## orthorhombic Nb2LaO6 [Pnma]
r²SCAN results
volume: 13.1 Å³/atom

## (001)-oriented monoclinic NiCu2Cl6 surface [C2/m]
r2SCAN+U results
surface energy: 0.03 J/m2